Simulation summary

* rhombohedral AgBiSe2 (R-3m), at 6 GPa: DFT (r2SCAN) median energy of the optical transitions 2.618 eV
* GeHfO3 (No. 99): DFT (r2SCAN) (remark: doubtful: two programs disagree under PBEsol) median energy of the optical transitions 6.784 eV
* zinc-blende MgSe (F-43m): mBJ median energy of the optical transitions 7.355 eV
* Al6NP4As (No. 156), P = 6 GPa: DFT-PBEsol median energy of the optical transitions 4.871 eV
* SrSbAsO6 (No. 149), +1.5% [1-100]/[0001] shear strain: DFT-PBEsol median energy of the optical transitions 9.425 eV, energy relative to the unstrained cell 0.414 meV/atom, shear stress 0.652 GPa
* NaVBr6 (No. 216): DFT (r2SCAN) median energy of the optical transitions 1.184 eV
* Sb2STe2 (No. 10), -2% axial strain in the [010] direction: HLE17 median energy of the optical transitions 2.067 eV
* Cu4Hf2Se5S (No. 6): DFT-PBEsol median energy of the optical transitions 3.083 eV
* ScAg2InS4 (P2/m), on the lattice of ScAg2BiS4: DFT (r2SCAN) median energy of the optical transitions 4.269 eV
* Mg2Ge5ZnO8 (P4mm), at 1 GPa: r²SCAN+rVV10 median energy of the optical transitions 5.601 eV
* Cd2Mg2Se3Te (P3m1): DFT (r2SCAN) median energy of the optical transitions 5.692 eV
* SrB2PtO6 (R-3): DFT (r2SCAN) median energy of the optical transitions 7.487 eV
* orthorhombic perovskite cadmium metatitanate (No. 62): DFT-PBEsol median energy of the optical transitions 4.672 eV
* auric chloride (No. 14), +1.5% [001]/[010] shear strain: rev-vdW-DF2 median energy of the optical transitions 3.809 eV, energy relative to the unstrained cell 0.215 meV/atom, shear stress 0.174 GPa
* cubic strontium titanium oxide: DFT (r2SCAN) median energy of the optical transitions 6.215 eV
* KNiO6I (No. 149): HSE06+BSE median energy of the optical transitions 4.787 eV
* cubic LaAlO3 (Pm-3m): DFT (r2SCAN) median energy of the optical transitions 9.509 eV
* LaYbH2O4 (No. 6), (100) plane strained biaxially by -2.4%, remaining dimensions unchanged: DFT (r2SCAN) (remark: 4f levels left out) median energy of the optical transitions 10.57 eV, energy relative to the unstrained cell 11.94 meV/atom, mean in-plane stress, positive in tension -6.673 GPa
* BaZrF6 (Fm-3m), -2.25% biaxial strain in the (110) plane: DFT (r2SCAN) median energy of the optical transitions 12.65 eV, energy relative to the unstrained cell 6.263 meV/atom, mean in-plane stress, positive in tension -1.664 GPa
* BaYbCu2Se2F2 (No. 99): DFT-PBEsol median energy of the optical transitions 5.101 eV
* Sr2Ca2Bi2Se (No. 139): DFT-PBEsol median energy of the optical transitions 2.483 eV, hole mass (harmonic mean over directions) 0.132 m_e
* Sb2TeO6 (No. 68): Hartree-Fock median energy of the optical transitions 14.52 eV
* chalcopyrite AgAlSe2 (I-42d), +1% uniaxial strain along [001], other dimensions held: DFT (r2SCAN) median energy of the optical transitions 5.817 eV, energy relative to the unstrained cell 0.504 meV/atom, uniaxial stress, positive in tension 0.692 GPa
* RbMgBiCl6 (No. 149), P = 1.5 GPa: DFT (r2SCAN) median energy of the optical transitions 9.166 eV